First-principles data

| Compound | Space group | Case | Functional | Remark | Result |
|---|---|---|---|---|---|
| orthorhombic Al5ZnHf2(0 4 1) | Pbam, #55 | - | r2SCAN | - | surface energy 1.4 J/m2 |
| CuAsSe | Pbcn | neutral Cu vacancy, Cu-rich | r2SCAN | - | formation energy -0.1 eV |
| triclinic WNa4O5(1 -1 1) | P-1, #2 | - | r2SCAN | - | adsorption energy of H2O on a metal or metalloid ion -0.88 eV; adsorption energy of NH3 on a metal or metalloid ion -0.66 eV; adsorption energy of H2O on a metal or metalloid ion less that of NH3 -0.22 eV |
| monoclinic V8Ca7LiO16 | C2/m, #12 | - | HSE06 | - | formation energy -2.7 eV/atom |
| orthorhombic TiGeO4(1 0 0) | Cmmm, #65 | - | r2SCAN | - | adsorption energy of whole H2 in r2SCAN -0.10 eV |
| Al2IrO6 | P42/mnm | - | r2SCAN, with faces that a learned potential relaxed and DFT didn't | - | formation energy of a 5 nm particle, from slabs that a learned potential relaxed and DFT didn't -2.018 eV per atom |
| cubic AlFeNb6 | Pm-3, #200 | - | r2SCAN | - | shear modulus 81 GPa; Young's modulus 209 GPa |
| c-boron nitride | - | germanium on the nitrogen site | the study of a defect (r2SCAN, along one configuration coordinate) | - | width of the defect's emission band at half its height, at 300 K 0.66 eV; defect's Huang-Rhys factor 4.6 |
| L12 Pd3Y(1 1 1) | Pm-3m, #221 | - | RPBE | - | adsorption energy of H by RPBE -0.64 eV |
| orthorhombic NbCu2CsTe4 | Pna21, #33 | - | HSE06 | - | theoretical band gap 1.6 eV |
| La5Sn2Bi2 | Cmce | - | r2SCAN | - | largest atomic moment 0.16 μB; magnetisation 0.03 T; size of the spin polarisation at Fermi level 43 % |
| orthorhombic TiMnCuS4(0 0 1) | Imma, #74 | - | r2SCAN | on the second side of (001), N next to Ti, H to S | barrier to splitting adsorbed NH3 in r2SCAN 1.45 eV; barrier to splitting gaseous NH3 in r2SCAN 0.35 eV; energy of NH3's fragments side by side in r2SCAN 0.01 eV; transition-state energy for splitting NH3 in r2SCAN 0.347 eV |